Computed values

Q: What does PET-MAD-S 1.6 (machine-learned potential) give for MgCdHgZnTe4 (Pm, No. 6)?
A: The shear sound speed (polycrystalline) is 1.624 km/s and the Debye temperature derived from elastic moduli is 168.9 K.

Q: What does rVV10 give for Sb2STeSe (P2/m, No. 10)?
A: The ΔE_f is -0.26 eV atom⁻¹.